DFT results

K2PbGeCl6 [R3, No. 146]; r2SCAN+rVV10; basal-plane hole effective mass: 0.60 mₑ; effective hole mass along the crystallographic c axis: 0.82 mₑ
BaSr5 [C2/m, No. 12]; r²SCAN; EFG tensor eigenvalue Vzz for Ba: -0.65 ×10²¹ V/m²; EFG asymmetry (Ba): 0.34; unsigned quadrupole coupling constant (QCC) of Ba: 3.73 MHz; highest pure quadrupole resonance frequency of barium: 1.90 MHz
BaFeF6 [I4/mmm, No. 139]; HSE; calculated bandgap: 1.79 eV
Ba2Ag6ZnSn [R-3m, No. 166]; r²SCAN; EFG tensor eigenvalue Vzz for Ba: -4.18 ×10²¹ V/m²; EFG asymmetry (Ba): 0.00; unsigned quadrupole coupling constant (QCC) of Ba: 23.8 MHz; highest pure quadrupole resonance frequency of barium: 11.9 MHz; EFG tensor eigenvalue Vzz for Ag: -8.82 ×10²¹ V/m²; EFG asymmetry (Ag): 0.42
AgAuSn6 [R-3]; r²SCAN; Re(ε) at 633 nm: -29; dielectric loss factor ε″ at 633 nm wavelength: 23
C11H16Cl2HgN4 [P-1, No. 2]; r2SCAN+rVV10; electron occupation of the 2p subshell per nitrogen atom: 3.2; band center ε_2p − E_VBM of occupied N states: -4.42 eV; electron occupation of the 1s subshell per hydrogen atom: 0.7; band center ε_1s − E_VBM of occupied H states: -4.73 eV; electron occupation of the 5d subshell per mercury atom: 10; band center ε_5d − E_VBM of occupied Hg states: -5.07 eV
K5CaTaP4 [Cc, No. 9]; r2SCAN+rVV10; CBM effective mass: 4.00 mₑ
La3SiSb [Cmmm, No. 65]; r2SCAN+rVV10; ε2^inter(3 eV): 12; ε2^inter(5 eV): 8.1